[r2SCAN+rVV10] parallel bilayer of InSe with its upper layer shifted 5/12 of the cell's long diagonal from AbbA AbbA stacking, at -4% biaxial strain, sites lettered from the bottom, anions in capitals, AbbA BccB is at 1/3 (remark: not checked against measurements): energy relative to AbbA BccB stacking = 8.18 meV per unit cell, interlayer spacing between the facing atomic planes = 3.263 Å, electrostatic potential step (vacuum above minus below) = -4.3 mV